Computed values

- OH-terminated amorphous SiO2 (4.1 OH nm⁻²), reaction O-H* + HfCp(NMe2)3 → O-Hf(C5H5)(NMe2)2* + HNMe2 (HfCp(NMe2)3 = (cyclopentadienyl)tris(dimethylamido)hafnium) at a full inhibitor layer of (dimethylamino)trimethylsilane (bound by SiMe3(NMe2) + H* → SiC3H9* + C2H7N; 2.8 per nm²), 1.45 nm² supercell: rev-vdW-DF2//r²SCAN+rVV10 (remark: not checked against measurements; from a constrained structure, not a true saddle; one patch of a glass that a learned potential made; the slab has a lower form) transition-state energy relative to the separated reactants 1.88 eV, activation barrier from the adsorbed state 2.41 eV, shift of the transition-state energy by the inhibitor, inhibited less uninhibited surface, each at its best site 3.34 eV
- a-Si3N4 surface bearing 4.3 NH2 groups and 4.3 NH groups per nm², reaction Mo(CO)6 → Mo(CO)5* + CO at a full inhibitor layer of hexafluoroacetylacetone (enol) (bound by Hhfac + NH2* → C5HO2F6* + NH3; 1.7 per nm²), less one molecule per cell,, 1.16 nm² supercell: r²SCAN+rVV10 (remark: not checked against measurements; its edge-sharing tetrahedra may be unusually reactive; one patch of a glass that a learned potential made; the slab has a lower form) transition-state energy relative to the separated reactants 0.87 eV, activation barrier from the adsorbed state 1.59 eV, shift of the transition-state energy by the inhibitor, inhibited less uninhibited surface, each at its best site 0.33 eV, reaction energy from the separated reactants to the adsorbed products 0.22 eV, reaction energy to the fully separated products, referenced to the separated reactants 0.37 eV